HISS predicts that a (0001)-oriented SnTe₂ surface [P3̄m1, No. 164] (17.1 Å thick film) (remark: doubtful: it includes the strain energy of another functional's geometry) has a surface energy of 0.0 J/m2.
r2SCAN+SOC predicts that a (001)-oriented ZrCoSi surface [Pnma, No. 62] (7.0 Å thick film) (remark: doubtful: it includes the strain energy of another functional's geometry) has a surface energy of 2.7 J/m2.
HSE06 gives a (112̄0)-oriented Ba₃SnN surface [P6₃/mmc, No. 194] (11.3 Å thick film) (remark: doubtful: it includes the strain energy of another functional's geometry) a surface energy of 0.5 J/m2.
TM gives a (100)-oriented Cs₃TaO₄ surface [I4̄2m, No. 121] (15.3 Å thick film) (remark: doubtful: it includes the strain energy of another functional's geometry) a surface energy of 0.3 J/m2.
PBEsol predicts that the (100) surface of CuO [I4/m] (10.3 Å film) has a surface energy of 0.6 J/m2.
LDA gives the (11-20) surface of Ti3Pt2NiGe3 [P3m1] (6.2 Å film) (remark: doubtful: it includes the strain energy of another functional's geometry) a surface energy of 2.4 J/m2.
HSE12s gives a (100)-oriented ScZr₂Ni₂ surface [P4/mbm, No. 127] (7.3 Å thick film) (remark: doubtful: it includes the strain energy of another functional's geometry) a surface energy of 1.7 J/m2.
LDA gives the (110) surface of B2 ScZn [Pm-3m] (11.7 Å film) a surface energy of 1.5 J/m2.
optB88-vdW gives a (101̄0)-oriented LiYCu₂P₂ surface [P3̄m1, No. 164] (13.6 Å thick film) (remark: doubtful: it includes the strain energy of another functional's geometry) a surface energy of 1.7 J/m2.
PBEsol gives a (112̄0)-oriented Rh₂Au₃Zn₄ surface [P3̄m1, No. 164] (8.6 Å thick film) a surface energy of 1.4 J/m2.
PBEsol gives a (010)-oriented Fe₃B surface [Pnma, No. 62] (16.3 Å thick film) a surface energy of 3.4 J/m2.
LDA gives the (11-20) surface of BaSrCu2Si2 [P-3m1] (8.2 Å film) (remark: doubtful: it includes the strain energy of another functional's geometry) a surface energy of 1.1 J/m2.
SevenNet-0 (machine-learned potential) gives a (010)-oriented CrRh₂ surface [Cmcm, No. 63] (20.5 Å thick film) a surface energy of 2.2 J/m2.
HSE06 gives a (110)-oriented Ru₄PdSi₅ surface [P4/mmm, No. 123] (8.2 Å thick film) (remark: doubtful: it includes the strain energy of another functional's geometry) a surface energy of 1.5 J/m2.
PBEsol gives a (010)-oriented ordered W₀.₅Mo₀.₅GeSi surface [Amm2, No. 38] (4.6 Å thick film) a surface energy of 2.1 J/m2.
SCAN predicts that a (110)-oriented tetragonal AgInSe₂ surface (6.4 Å thick film) (remark: doubtful: it includes the strain energy of another functional's geometry) has a surface energy of 0.3 J/m2.